Compound  System  Method  Remark  Initial-state component of the O 1s binding energy shift with respect to the substrate line [eV]
α-cristobalite SiO2(101) slab with single (Q3) silanols at a coverage of 4.9 nm⁻²  O atom (in C2H6ClO3Si; bonded to 2 O) of the adsorbed product of the step O-SiMe2Cl* + O3 → O-SiMeCl(OOOMe)* (earlier: SiMe2Cl2 binds at O-H and loses Cl as HCl), at a coverage of 0.61/nm²  r²SCAN ΔSCF on r²SCAN+rVV10 geometries  its lab check passed, but had no case like this; the product may have lower forms  3.45
Al2O3(0001) (α phase, clean surface)  O atom (in C11H10Co2O5; bonded to C; one of 5 alike) of the adsorbed product of the step CCTBA → CO* + C11H10Co2O5* (CCTBA dissociates at its Co-C bond), at a coverage of 0.73/nm²  r²SCAN ΔSCF on r²SCAN+rVV10 geometries  its lab check passed, but had no case like this; the product may have lower forms  3.19